DFT results

formula; symmetry; case; method; calculated smallest direct gap [eV]
InAl3PSb3; R3m; uniaxial [11-20] strain of -1%; DD-r2SCANH+SOC; 0.915